Computed values

gaseous Ti(OMe)3(OSiMe3)⁻, doublet, anion of: trimethoxo(trimethylsiloxo)titanium
functional: ωB97X-D3(BJ)
Hirshfeld atomic charge of Ti: 0.50 e
q_min (Hirshfeld, one OMe ligand): -0.36 e
most positive Hirshfeld partial charge on a single methoxide ligand: -0.35 e
Hirshfeld fragment charge of the OTMS group: -0.44 e
Hirshfeld spin density on Ti: 0.89
lowest Hirshfeld spin population on any one OMe ligand: 0.02